Computed values

1. RbMnInF6 (Imma): PBE+U calculated lowest unoccupied minus highest occupied band energy on the Brillouin-zone sampling grid (can exceed the band gap, 0 if smaller than 0.1 eV) 2.29 eV